{"compound": "α-cristobalite SiO2(101) with 4.9 single silanols per nm²", "system": "reaction O-AlMe2* + H → O-AlMe* + CH4 (ligand's removal by a hydrogen atom; following O-H* + AlMe3 → O-AlMe2* + CH4; the grafted Al is bonded to one O and one OH of the surface), 1.63 nm² cell", "method": "ωB97M-V//r2SCAN+rVV10", "remark": "not checked against measurements", "ΔE‡ (from the adsorbed state) [eV]": 0.89, "transition-state energy relative to the separated reactants [eV]": 0.95, "barrier for the back reaction of the adsorbed products [eV]": 1.90, "overall energy barrier including desorption (largest rise from any state to a later one) [eV]": 0.95}
{"compound": "bare Si(001)(2×1) in a four-dimer periodic model", "system": "reaction PH3(g) → PH2* + H* (dissociative adsorption) at the two atoms of one dimer (bare Si and bare Si), 1.18 nm² cell", "method": "RPBE//r2SCAN+rVV10", "remark": "r2SCAN+rVV10 missed its lab check on barriers", "ΔE‡ (from the adsorbed state) [eV]": 0.66, "transition-state energy relative to the separated reactants [eV]": -0.04, "ΔE‡_rev [eV]": 1.71}